Simulation summary

NiPt2 [No. 164] by r2SCAN -> imaginary part of the dielectric constant due to interband transitions at 0.5 eV 58, imaginary part of the dielectric constant due to interband transitions at 0.75 eV 72, imaginary part of the dielectric constant due to interband transitions at 1 eV 53, imaginary part of the dielectric constant due to interband transitions at 1.25 eV 49, imaginary part of the dielectric constant due to interband transitions at 1.5 eV 36, imaginary part of the dielectric constant due to interband transitions at 2 eV 24
BaRu2Ga9 [P6/mmm] by r2SCAN -> imaginary part of the dielectric constant due to interband transitions at 3 eV 18, imaginary part of the dielectric constant due to interband transitions at 5 eV 9.6